{"compound": "tetragonal NbRh2Cu", "space_group": "P4/mmm, no. 123", "system": "nickel incorporated on the copper sublattice, 1/8 substitution", "method": "HISS", "DOS near EF (about ±0.4 eV) [states/eV per atom]": 0.154}
{"compound": "orthorhombic BaCa2Au2", "space_group": "Cmc2_1, no. 36", "system": "neutral gold vacancy defect (7-fold site), calculated in a cell of 30 atoms", "method": "HSE", "DOS near EF (about ±0.4 eV) [states/eV per atom]": 0.595}